Computed values

At the HSE06 level, Al2SeTe (C2) shows a ΔE_f of -0.34 eV atom⁻¹.

According to PBEsol, Hg5S2Te3 (I-4m2) has a ΔE_f of -0.14 eV atom⁻¹.

According to HSE06, potassium bismuth sulfide (KBiS2) (R3m) has a ΔE_f of -0.79 eV atom⁻¹.

According to r²SCAN, intermetallic W2Ru3Ag3 (Amm2) has a ΔE_f of 0.47 eV atom⁻¹.

At the rMS-RPBEl level, Ti3Au (P4/mmm) shows a ΔE_f of -0.29 eV atom⁻¹.

According to vdW-DF-C09, MoRu2Al (P4/mmm) (remark: doubtful: it includes the strain energy of another functional's geometry) has a ΔE_f of -0.33 eV atom⁻¹.

At the PBEsol level, SrAl2C2 (P-3m1) shows a ΔE_f of -0.13 eV atom⁻¹.

At the WC level, Al3AsPSb (C222) (remark: doubtful: it includes the strain energy of another functional's geometry) shows a ΔE_f of -0.36 eV atom⁻¹.

At the PET-OMAD-S+D3(BJ) (machine-learned potential) level, CsMgH3 (R-3m) shows a ΔE_f of -0.34 eV atom⁻¹.

At the LDA level, MnP-type ZrTe (Pnma) shows a ΔE_f of -0.97 eV atom⁻¹.

According to AM05, Pb4S2SeTe (P4mm) has a ΔE_f of -0.50 eV atom⁻¹.

According to PET-OMAD-S (machine-learned potential), yttrium gold phosphide (YAu3P) (I4mm) has a ΔE_f of -0.55 eV atom⁻¹.

At the LDA level, BaSSe (Cmcm) shows a ΔE_f of -1.56 eV atom⁻¹.

According to MACE-MPA-0 (machine-learned potential), intermetallic CaNiIn2 (Cmcm) has a ΔE_f of -0.38 eV atom⁻¹.

According to r2SCAN+D3(BJ)-ATM, Cd4O8SiSn (I-4) has a ΔE_f of -1.69 eV atom⁻¹.

According to HSE06, intermetallic ZrAgInAl (Pmmm) has a ΔE_f of -0.33 eV atom⁻¹.

At the MACE-MPA-0 (machine-learned potential) level, CaMg2P2 (P-3m1) shows a ΔE_f of -0.98 eV atom⁻¹.

At the SCAN level, CdNi2Si2 (I4/mmm) (remark: doubtful: it includes the strain energy of another functional's geometry) shows a ΔE_f of -0.15 eV atom⁻¹.

According to r2SCAN+D4, zinc indate (ZnIn2O4) (Imma) has a ΔE_f of -1.77 eV atom⁻¹.

According to LDA, V2AuC (R3m) has a ΔE_f of -0.44 eV atom⁻¹.

At the BEEF-vdW level, intermetallic SrMgInZn (R3m) shows a ΔE_f of -0.21 eV atom⁻¹.

At the r2SCAN+rVV10 level, AuGaO2 (R-3m) shows a ΔE_f of -1.38 eV atom⁻¹.

At the MACE-MPA-0 (machine-learned potential) level, copper oxide (Cu3O) (P6322) shows a ΔE_f of -0.19 eV atom⁻¹.

According to HSE06, MgCd3STe3 (Pm) has a ΔE_f of -0.74 eV atom⁻¹.